Q: What does r2SCAN with HSE06 band edges give for Ta vacancy in Ta2Pt3Se8 [Pbam] (in the growth that favours it most)?
A: The formation energy with Fermi level at valence band top (charge +1) is 2.93 eV, the formation energy with Fermi level at valence band top (charge 0) is 3.28 eV, the formation energy with Fermi level at valence band top (charge -1) is 3.97 eV, the formation energy with Fermi level at valence band top (charge -2) is 5.17 eV, the formation energy with Fermi level at valence band top (charge -3) is 6.59 eV and the formation energy with Fermi level at valence band top (charge -4) is 8.12 eV.

Q: What does DFT-r2SCAN give for the (11-20) surface plane of 4H-zinc monosulfide (terminated by ZnS over ZnS, from the bulk band edges)?
A: The ionization energy is 6.32 eV.
Experimentally, ZnS (phase not stated) has an ionisation energy of 7.5 eV.